Calculated properties

ordered W0.25Mo0.75P1.5Sb0.5 (Cm) by DFT (PBEsol) -> E_f -0.38 eV/atom
Ru4CuAl3 (R-3m) by SevenNet-l3i5 (machine-learned potential) -> E_f -0.40 eV/atom
Cl1 N1 O1 Y2 (P3m1) by HSE06 hybrid DFT (remark: doubtful: it includes the strain energy of another functional's geometry) -> E_f -2.69 eV/atom
Bi2 S9 Sb2 Sc2 (Cm) by r2SCAN+D3(BJ) -> E_f -1.00 eV/atom
C17 Fe5 O16 Pt1 (P-1) by rVV10 -> E_f -0.75 eV/atom
Ca2Ir3Si (R-3m) by MACE-MPA-0 (machine-learned potential) -> E_f -0.64 eV/atom
F6 Li2 Sn1 (R3) by DFT (PBEsol) -> E_f -2.73 eV/atom
C4 Mo1 Si2 Zr1 (P3m1), ordered, space group P3m1, 10% unlike pairs by DFT (PBEsol) -> E_f 0.10 eV/atom
Nb2 O9 Pb3 Sn1 (P-3m1) by HSE06 hybrid DFT -> E_f -1.72 eV/atom
Sc4Al3N7 (R3m) by HSE06 hybrid DFT -> E_f -1.69 eV/atom
Na4SrCS (P-6m2) by r2SCAN meta-GGA -> E_f -0.02 eV/atom
O1 Pb1 (P63mc) by rev-vdW-DF2 -> E_f -1.07 eV/atom [observed: O1 Pb1 (phase not stated): formation enthalpy = -217.32 kJ/mol (298.15 K)]
C1 Ga2 Mo2 (P63/mmc) by rSCAN (remark: doubtful: it includes the strain energy of another functional's geometry) -> E_f -0.21 eV/atom
Pt3 W2 (I4/mmm) by DFT (PBEsol) -> E_f -0.27 eV/atom
Au2 Cu1 Ta3 Zn6 (Cmmm) by PET-OMat-S (machine-learned potential) -> E_f -0.09 eV/atom
Mo5 Ta1 W2 (P4/mmm) by DFT-LDA (remark: doubtful: it includes the strain energy of another functional's geometry) -> E_f -0.07 eV/atom